## CrGeO4 (#109), neutral antisite Ge on the Cr sublattice (Ge_Cr), 36-atom simulation cell, with respect to the elemental phases
r²SCAN results
ΔEf: 1.12 eV

## TaSn2S4Se2 (#12), neutral native Se interstitial (Se_i), 27-atom simulation cell, with respect to the elemental phases
vdW-DF results
remark: doubtful: it includes the strain energy of another functional's geometry
ΔEf: 2.41 eV